First-principles data

HSE06+rVV10 on r²SCAN+rVV10 geometries run on one Rh atom on free-standing monolayer 1H-MoS2 with Nb in place of one Mo, where it lands, in a periodic sheet of 81 atoms finished: highest filled level relative to the vacuum (on the atom's side) = -5.91 eV, lowest empty level relative to the vacuum (on the atom's side) = -4.47 eV
B2GP-PLYP-D3(BJ)//ωB97X-D3(BJ) run on the gas-phase dissociation La(OMe)3 → La(OMe)2 + OCH3 (remark: not checked against measurements) finished: bond dissociation energy at 0 K = 4.60 eV
r²SCAN on HSE06 geometries run on 4H-SiC, Ti_i, 4H polytype, charge +2, spin 1, about C3v symmetry, nucleus: C with 4 Si at 1.85 to 1.89 Å, 3.96 Å from the atom with the most spin, mean of 3 alike finished: net spin on the atom (in its Voronoi cell) = 0.012 electrons
r²SCAN+rVV10 run on a shorted capacitor of polar (Pca21) Hf0.5Zr0.5O2 (001) between Mo(110) electrodes, 8 cation planes thick, ordered alloy, bcc Mo strained to fit the film, abrupt single-domain model, polarization counted from cubic fluorite, with Al in place of all the outermost cations and 1/2 O removed for each outermost cation at its top interface, polarized toward the top interface (remark: the same calculation in HSE06 missed its lab check) finished: electron barrier (interface that the polarization points away from) = 1.55 eV, electron barrier (interface that the polarization points toward) = 0.94 eV, hole barrier (interface that the polarization points away from) = 3.04 eV, hole barrier (interface that the polarization points toward) = 3.64 eV
LAK on r²SCAN geometries run on amorphous mixed oxide of indium, gallium and zinc in the atomic proportions 2:3:1, O atom (bonded to 2 In and 1 Ga; 3.15 Å from the defect) at an O vacancy (charge 0; the missing O was bonded to 1 In and 2 Ga; nearest metals In at 1.4 Å, Ga at 2.0 Å, Ga at 2.5 Å, Zn at 3.5 Å and Ga at 3.5 Å) (remark: such values missed their lab check; a learned potential made the glass) finished: quadrupole coupling C_Q of ¹⁷O = 5.01 MHz
HSE06-D3(BJ)//r²SCAN+rVV10 run on Mo native oxide, modeled as a-MoO3 with 4.1 OH/nm², MoO2Cl2 adsorbed on a full inhibitor layer of 3-hexyne (bound by hexyne + H* → C6H11*; 2.7 per nm²), supercell area of 1.46 nm² (remark: not checked against measurements; one patch of a glass that a learned potential made) finished: molecular adsorption energy (negative if bound) = -0.73 eV
r²SCAN-D4//ωB97X-D3(BJ) run on splitting of a free MnF2 molecule into neutral MnF and F fragments (remark: not checked against measurements) finished: bond dissociation energy at 0 K = 5.54 eV
HSE06 run on Y on Hf's site in a stack of monoclinic HfO2(001) between Ti3AlC(001) electrodes, 2.9 Å from the electrode's outermost atomic layer at interface 1, bonded to 6 O, 7.5×10¹³ cm⁻² (remark: one site in one model; run without spin) finished: number of Bader electrons that the electrode gains from the defect = -0.13, Bader charge of the Y atom = 2.20 e
ωB97M-V//PBE0-D3(BJ) run on the gas-phase reaction CoCl2(AsH3) → CoCl2 + AsH3 (remark: this method missed its lab check) finished: bond dissociation enthalpy at 298 K = 42.5 kJ/mol, Gibbs energy of reaction at 298 K and 1 bar = 10 kJ/mol, Gibbs energy of reaction at 500 K and 1 bar = -14 kJ/mol, Gibbs energy of reaction at 700 K and 1 bar = -37 kJ/mol
PBE0-D3(BJ)/SMD//B3LYP-D4 run on aqueous oxidation of the Si-Si bond of SiH2(OH)-SiH2BH3⁻ (a cluster model of boron-doped silicon) by H2O2, extra explicit H2O: 3, etchant: 1 mol/L, reaction type: multistep oxidation (remark: this method missed its lab check; the change with temperature is unreliable) finished: log10 of the Eyring rate per bond in s⁻¹ (80 °C, 1 mol/L of etchant) = -5.0
harmonic transition-state theory on RPBE//rev-vdW-DF2 run on CH2CHCH(a) → CH2CHC(a) + H(a) on the Ir(211) facet finished: log10 of the forward rate constant in s⁻¹ (200 °C) = 4.1, log10 of the forward rate constant in s⁻¹ (300 °C) = 5.7, log10 of the forward rate constant in s⁻¹ (400 °C) = 6.8, log10 of the backward rate constant in s⁻¹ (300 °C, per site at unit coverages) = 3.7
RPBE run on Ti substituting for Sc at the Σ11 (113)[1-10] symmetric tilt grain boundary in L12 Al3Sc, one solute atom per 1.11 nm² (remark: not checked against measurements) finished: segregation energy from a substitutional site in bulk Al3Sc (negative if bound) (most stable site) = -0.17 eV